compound	space group	method	result
Ti5Sb3N	P6_3/mcm	r²SCAN	mean Bader charge (Ti) 1.24 e; mean Bader charge (Sb) -1.47 e; mean Bader charge (N) -1.80 e
Sc6AsP2S3	C2/m	r²SCAN	mean Bader charge (Sc) 1.68 e; mean Bader charge (As) -1.74 e; mean Bader charge (P) -1.88 e; mean Bader charge (S) -1.52 e
Zr4Al2S	C2/m	r²SCAN	mean Bader charge (Zr) 1.06 e; mean Bader charge (Al) -1.24 e; mean Bader charge (S) -1.76 e
La4CoPd	C2/c	r²SCAN	mean Bader charge (La) 0.87 e; mean Bader charge (Co) -1.68 e; mean Bader charge (Pd) -1.80 e
Rh5Ir2Pt	I4/mmm	r²SCAN	mean Bader charge (Rh) 0.10 e; mean Bader charge (Ir) -0.07 e; mean Bader charge (Pt) -0.35 e
Ba3Sr2InAl5	P-6m2	r²SCAN	mean Bader charge (Ba) 1.03 e; mean Bader charge (Sr) 1.24 e; mean Bader charge (In) -1.88 e; mean Bader charge (Al) -0.74 e
Zr3TiZn2	P4/mmm	r²SCAN	mean Bader charge (Zr) 0.70 e; mean Bader charge (Ti) 0.18 e; mean Bader charge (Zn) -1.14 e
SrLaGaO4	Cmcm	r²SCAN	mean Bader charge (Sr) 1.58 e; mean Bader charge (La) 2.12 e; mean Bader charge (Ga) 1.98 e; mean Bader charge (O) -1.42 e